Within DFT (r2SCAN), the point defect Ca(Sr) (next to 6 P and 8 Pd) in orthorhombic Sr2Pd3P3 (space group Immm) (with 12.5% calcium) is found to have a lattice constant a of 4.187 Å, a b lattice parameter of 4.230 Å, a c lattice constant of 34.29 Å, a mean dopant–neighbour distance over the 14 closest atoms of 3.212 Å and an atomic volume change ΔΩ/Ω_0 of -0.791 %.
Within DFT (r2SCAN), rhombohedral Sc4Ag2CuAl (space group R-3m) is found to have a lattice constant a of 4.774 Å and a c lattice constant of 23.29 Å.